Simulation summary

- an O vacancy with added NH near the interface of amorphous La2O3 on amorphous SiO2, 1.8 Å into the amorphous La2O3 from interface 1: HSE06 (remark: one site in one model; the glass itself may hold the carrier; the passivant doesn't stay bonded at the defect; its depth differs with its charge; this method missed its lab check) transition level above valence band of amorphous La2O3 (0/-2) 3.98 eV